DFT results

Sr<sub>4</sub>BiO<sub>6</sub> in R-3c, No. 167 was studied in r2SCAN, where its nearest-neighbour Bi–O distance equals 2.25 Å and its nearest-neighbour Sr–O distance equals 2.52 Å. Within r2SCAN, CrNi<sub>5</sub>Pt<sub>2</sub> in Pbam, No. 55 is found to have a nearest-neighbour Ni–Pt distance of 2.55 Å, a Ni–Ni nearest-neighbor distance of 2.57 Å and a nearest-neighbour Cr–Ni distance of 2.58 Å. MnOF2 in P-1 was studied in r2SCAN+U+rVV10, where its O–O nearest-neighbor distance equals 1.21 Å and its nearest-neighbour Mn–F distance equals 2.12 Å. Within r2SCAN+rVV10, Ba<sub>5</sub>ReN<sub>5</sub> in C2/m, No. 12 is found to have a nearest-neighbour Re–N distance of 1.82 Å and a nearest-neighbour Ba–N distance of 2.63 Å.